Simulation summary

Zr5Sb3As (space group No. 193) (element: Sb) was studied in PBEsol, harmonic, where its one-dimensional root mean square displacement of antimony atoms at 298 K (PBEsol) equals 0.0705 Å.